Calculated properties

* Cu2MgSnSe4 (P-42m): DFT-r2SCAN average phonon frequency 150 cm⁻¹, first-moment Debye temperature 288 K, largest gap in the phonon spectrum 44 cm⁻¹, zero-point energy (ZPE) 27.9 meV per atom, specific heat capacity at constant volume c_V (T = 298 K) 0.323 J/(g K)